DFT results

Compound & Symmetry & Case & Method & Volume [Å³ per atom] \\
\hline
SnLi4CO6 & C2 & P = 16 GPa & r2SCAN & 8.9 \\